First-principles data

| compound | symmetry | system | functional | remark | result |
|---|---|---|---|---|---|
| TiMnIr6 | P-6m2, No. 187 | - | r²SCAN | - | elastic modulus C13 176.4 GPa; elastic modulus C33 547.6 GPa; elastic modulus C44 115.0 GPa; maximum atom-resolved spin moment 3.404 μB; Poisson's ratio (Hill) 0.281; longitudinal wave velocity of the polycrystalline aggregate 5.128 km/s |
| PdSe2 | Pnnm, No. 58 | on the lattice of NiSe2 | r²SCAN | - | mean NN distance 2.379 Å; average Pd-site bond length (6 nearest neighbors) 2.477 Å |
| La3PbB | Pm-3m, No. 221 | - | PET-OMat-S (machine-learned potential) | without LO-TO splitting | highest-frequency Γ mode without LO–TO splitting 222 1/cm |
| ordered Sn0.8Ge0.2Te | I4/mmm, No. 139 | - | PET-OMAD-S (machine-learned potential) | - | minimum optical phonon frequency ω_min at the Γ point (imaginary modes negative) -79.83 1/cm |
| ordered LiIn0.5Al0.5Se0.75S1.25 | P1, No. 1 | +0.5% biaxial strain in the (100) plane | GGA-PBEsol | - | volume 22 Å3/atom |
| Na3ScCl6 | R-3 | on the lattice of Na3LuCl6 | GGA-PBEsol | - | arithmetic mean of the Voigt and Reuss shear moduli 9.79 GPa; Young's modulus (Voigt–Reuss–Hill average) 24.94 GPa; elastic modulus C11 28.50 GPa; elastic modulus C12 11.53 GPa; elastic modulus C13 12.60 GPa |
| Mg2ScTiIr2Zn2 | P-4m2, No. 115 | - | GGA-PBEsol | without LO-TO splitting | highest-frequency Γ mode without LO–TO splitting 326 1/cm |
| ZrTiV3Fe | R3m, No. 160 | - | HSE | - | calculated energy band gap 0.0 eV |
| B2 NiAl | Pm-3m | - | GGA-PBEsol | - | transverse sound velocity vt of the polycrystalline aggregate 3.614 km/s; Debye temperature ΘD from the average sound velocity 529.0 K |
| Mg4Hg2SeTe5 | Cm, No. 8 | - | GGA-PBEsol | - | calculated energy band gap 0.7 eV |
| SrBi2TiO6 | R3 | at 3 GPa | GGA-PBEsol | - | calculated energy band gap 2.7 eV |
| CsNbS2 | P-6m2 | - | GGA-PBEsol | - | formation enthalpy -1.2 eV atom⁻¹ |
| Fe5Co4Pt | P4/mmm, No. 123 | - | PET-OMat-S (machine-learned potential) | - | volume 12 Å3/atom |
| KNaMnCl6 | P312, No. 149 | - | GGA-PBEsol | - | formation enthalpy -1.4 eV atom⁻¹ |
| Ni6Mn5Fe | C2/m, No. 12 | - | GGA-PBEsol | doubtful | formation enthalpy 0.0 eV atom⁻¹ |
| PtCu2Al3 | P4/mmm, No. 123 | - | OFR2 | - | DOS within ~0.2 eV of EF 0.243 states/eV per atom |